First-principles data

Formula & Symmetry & Case & Functional & Remark & Result \\
\hline
PbTiO₃ (lead titanate) & P4mm, #99 & under 12 GPa pressure & DFT-LDA & doubtful & electron effective mass 0.64 m_e \\
PdRuHfSi₂ & I4̄m2, #119 & - & DFT (PBEsol) & - & computed energy gap 0.0 eV \\